At the r2SCAN level, interstitial Cu at the Σ5 (001) twist grain boundary in diamond-cubic Si (charge 0, one solute atom per 1.48 nm²) (remark: not checked against measurements) shows a segregation energy from an interstitial site in bulk Si (negative if bound) (most stable site) of -0.57 eV.